Computed values

gaseous Mo(OSi(OSiH3)3)F5 by ωB97X-D3(BJ) → molecular dipole moment 3.52 D
gaseous AuMe3(NCMe), NCMe: acetonitrile by PBE0-D3(BJ) → dipole moment μ 7.09 D, energy of the highest occupied molecular orbital -5.84 eV, calculated frontier orbital energy gap 5.11 eV, ZPE 409.5 kJ/mol, molar entropy under standard conditions of pressure, 298 K 481 J/(mol K), wavenumber of the strongest IR-active mode in the harmonic approximation 3027 cm-1
an isolated pair of neutral Co and Pt atoms, lowest electronic state found, positive if the Pt end is positive by scalar-relativistic r2SCAN → dipole moment at R = 1.4 Å 0.17 D, dipole moment at R = 1.5 Å -0.39 D, dipole moment at R = 1.6 Å -0.96 D, dipole moment at R = 1.8 Å -1.75 D, dipole moment at R = 2 Å -2.25 D
single gas-phase pair of neutral Ne and Ag atoms, lowest electronic state located, positive if the negative end points away from Ag by scalar-relativistic r2SCAN → dipole moment at R = 1.1 Å -6.10 D, dipole moment at R = 1.2 Å -4.94 D, dipole moment at R = 1.3 Å -4.21 D, dipole moment at R = 1.4 Å -3.71 D, dipole moment at R = 1.5 Å -3.34 D, dipole moment at R = 1.6 Å -3.01 D
gaseous Hf(tBu)4 by PBE0-D3(BJ) → dipole moment μ 0.00 D, energy of the highest occupied molecular orbital -6.29 eV, calculated frontier orbital energy gap 5.76 eV, ZPE 1257.5 kJ/mol, molar entropy under standard conditions of pressure, 298 K 705 J/(mol K), wavenumber of the strongest IR-active mode in the harmonic approximation 2983 cm-1
gaseous Ru(C11H16)(acac)2 (C11H16 has SMILES CC1=CCC2CC1CC=C2C), from the crystal with space group C2/c, 4 formula units per primitive cell by rev-vdW-DF2 → molecular dipole moment 1.63 D, mean Ru-O bond length 2.070 angstrom, mean Ru-C bond length 2.209 angstrom
gaseous BCl2(OH), name: dichloro(hydroxy)borane by ωB97M-V without VV10//ωB97X-D3(BJ) → molecular dipole moment 1.74 D
gaseous Ge(OH)3, name: trihydroxogermanium by ωB97M-V without VV10//ωB97X-D3(BJ) → molecular dipole moment 1.35 D
an isolated pair of neutral Cu and Sn atoms, lowest electronic state found, positive if the Sn end is positive by scalar-relativistic r2SCAN → dipole moment at R = 0.7 Å -1.29 D, dipole moment at R = 0.8 Å -0.26 D, dipole moment at R = 0.9 Å -0.09 D, dipole moment at R = 1 Å -1.16 D, dipole moment at R = 1.1 Å 0.37 D, dipole moment at R = 1.2 Å 0.44 D
an isolated pair of neutral Fe and Hg atoms, lowest electronic state found, positive if the Hg end is positive by scalar-relativistic r2SCAN → dipole moment at R = 0.35 Å 2.28 D, dipole moment at R = 0.4 Å 3.08 D, dipole moment at R = 0.45 Å 2.95 D, dipole moment at R = 0.5 Å 1.63 D, dipole moment at R = 0.6 Å -1.16 D, dipole moment at R = 0.7 Å -0.43 D
gaseous NbCl5(NMe3) by PBE0-D3(BJ) → dipole moment μ 4.64 D, energy of the highest occupied molecular orbital -8.43 eV, calculated frontier orbital energy gap 4.64 eV, ZPE 344.6 kJ/mol, molar entropy under standard conditions of pressure, 298 K 498 J/(mol K), wavenumber of the strongest IR-active mode in the harmonic approximation 387 cm-1
gaseous Zr(GeH3)(NMe2)3 by PBE0-D3(BJ) → dipole moment μ 4.47 D, energy of the highest occupied molecular orbital -6.18 eV, calculated frontier orbital energy gap 5.71 eV, ZPE 699.8 kJ/mol, molar entropy under standard conditions of pressure, 298 K 591 J/(mol K), wavenumber of the strongest IR-active mode in the harmonic approximation 2041 cm-1
gaseous Ti(C5Me5)(OMe)3 by PBE0-D3(BJ) → dipole moment μ 1.41 D, energy of the highest occupied molecular orbital -6.17 eV, calculated frontier orbital energy gap 5.64 eV, ZPE 913.7 kJ/mol, molar entropy under standard conditions of pressure, 298 K 678 J/(mol K), wavenumber of the strongest IR-active mode in the harmonic approximation 2993 cm-1
gaseous WH(SiH3O)Cl4 by ωB97X-D3(BJ) → molecular dipole moment 1.59 D
gaseous WBr2, name: tungsten dibromide by ωB97M-V without VV10//ωB97X-D3(BJ) → molecular dipole moment 1.52 D
gaseous [ZnMeCl]2 by PBE0-D3(BJ) → dipole moment μ 0.01 D, energy of the highest occupied molecular orbital -7.71 eV, calculated frontier orbital energy gap 6.91 eV, ZPE 194.1 kJ/mol, molar entropy under standard conditions of pressure, 298 K 463 J/(mol K), wavenumber of the strongest IR-active mode in the harmonic approximation 265 cm-1
gaseous Mo(C4H6)(CO)4, name: (butadiene)tetracarbonylmolybdenum by ωB97M-V without VV10//ωB97X-D3(BJ) → molecular dipole moment 3.01 D
single gas-phase pair of neutral Zn and Nb atoms, lowest electronic state located, positive if the negative end points away from Nb by scalar-relativistic r2SCAN → dipole moment at R = 1.3 Å 4.82 D, dipole moment at R = 1.4 Å 2.29 D, dipole moment at R = 1.5 Å 2.40 D, dipole moment at R = 1.6 Å 2.32 D, dipole moment at R = 1.8 Å 1.87 D, dipole moment at R = 2 Å 1.24 D
gaseous TaH4 by PBE0-D3(BJ) → dipole moment μ 0.00 D, energy of the highest occupied molecular orbital -5.73 eV, calculated frontier orbital energy gap 2.76 eV, ZPE 61.3 kJ/mol, molar entropy under standard conditions of pressure, 298 K 252 J/(mol K), wavenumber of the strongest IR-active mode in the harmonic approximation 1858 cm-1
gaseous WHCl2, name: dichlorohydridotungsten by ωB97M-V without VV10//ωB97X-D3(BJ) → molecular dipole moment 0.37 D
gaseous MoH2Cp2 by ωB97X-D3(BJ) → molecular dipole moment 1.38 D
gaseous IF, name: iodine monofluoride by ωB97M-V without VV10//ωB97X-D3(BJ) → molecular dipole moment 1.89 D
gaseous TeI3, name: tellurium triiodide by ωB97M-V without VV10//ωB97X-D3(BJ) → molecular dipole moment 1.01 D
gaseous VOF3, name: trifluorooxovanadium by ωB97M-V without VV10//ωB97X-D3(BJ) → molecular dipole moment 0.18 D
gaseous BMe2(iPr), name: isopropyldimethylborane by ωB97M-V without VV10//ωB97X-D3(BJ) → molecular dipole moment 0.09 D
gaseous InMe2Et, name: ethyldimethylindium by ωB97M-V without VV10//ωB97X-D3(BJ) → molecular dipole moment 0.16 D
gaseous CrF by PBE0-D3(BJ) → dipole moment μ 4.02 D, energy of the highest occupied molecular orbital -5.83 eV, calculated frontier orbital energy gap 3.58 eV, ZPE 3.9 kJ/mol, molar entropy under standard conditions of pressure, 298 K 239 J/(mol K), wavenumber of the strongest IR-active mode in the harmonic approximation 660 cm-1
an isolated pair of neutral Nb and Pt atoms, lowest electronic state found, positive if the Pt end is positive by scalar-relativistic r2SCAN → dipole moment at R = 0.35 Å -0.83 D, dipole moment at R = 0.4 Å -6.32 D, dipole moment at R = 0.45 Å -2.26 D, dipole moment at R = 0.5 Å -1.93 D, dipole moment at R = 0.6 Å -3.37 D, dipole moment at R = 0.7 Å -5.42 D
gaseous RhH(chd), chd: 1,3-cyclohexadiene by ωB97X-D3(BJ) → molecular dipole moment 2.55 D
gaseous VO2, name: vanadium dioxide by ωB97M-V without VV10//ωB97X-D3(BJ) → molecular dipole moment 5.93 D
gaseous Hf(C17H29)(C7H7) (C17H29 has SMILES CC(C)c1c[c-](C(C)C)c(C(C)C)c1C(C)C, C7H7 has SMILES C1=CC=C[CH-]C=C1), from the crystal with space group P21/c, 4 formula units per primitive cell, hypothetical packing copied from the Zr analogue by rev-vdW-DF2 → molecular dipole moment 3.04 D, mean Hf-C bond length 2.385 angstrom
gaseous Pb(OH)4 by PBE0-D3(BJ) → dipole moment μ 0.01 D, energy of the highest occupied molecular orbital -8.97 eV, calculated frontier orbital energy gap 5.71 eV, ZPE 135.9 kJ/mol, molar entropy under standard conditions of pressure, 298 K 398 J/(mol K), wavenumber of the strongest IR-active mode in the harmonic approximation 3863 cm-1